Simulation summary

| Formula | Space group | Case | Method | Remark | Result |
|---|---|---|---|---|---|
| Cd3Hg2ZnTe6 | Cm, #8 | - | SCAN | doubtful: it includes the strain energy of another functional's geometry | formation energy -0.36 eV per atom |
| TaIr2Co | Ama2, #40 | - | r2SCAN | - | density 18.60 g/cm³; mean distance to the nearest neighbour 2.616 Å; lattice constant a 4.372 Å; lattice constant b 9.438 Å; lattice constant c 5.403 Å; mean distance from the Ta site to its 12 nearest neighbours 2.714 Å |
| Ge2Bi2Se5 | - | ultrathin sheet, +1% equibiaxial in-plane strain | HSE06 | - | ionization energy 5.94 eV |
| C13H6F4O4Te | P212121 | - | rVV10 | - | electron effective mass 3.64 electron masses |
| ReNbS4 | R3m, #160 | - | rev-vdW-DF2 | - | formation energy -0.84 eV per atom |
| L12 FePd3 | Pm-3m | -0.8% uniaxial strain along [110] | MEAM (force field) | - | volume 14.2 Å³ per atom |
| SnMnS3 | P21/m, #11 | in the unit cell of CoMnS3 | HSE06 | - | theoretical band gap 0.00 eV |
| Y2CrNiGe4 | Amm2 | - | r2SCAN | not the ground state | theoretical band gap 0.00 eV |